First-principles data

Compound  Space group  Method  ΔH_mix relative to BP (F-43m) and AlP (F-43m) [meV/atom]
cubic Al3BP4  P-43m  WC  159.3
AlB3P4  P-43m  WC  257.8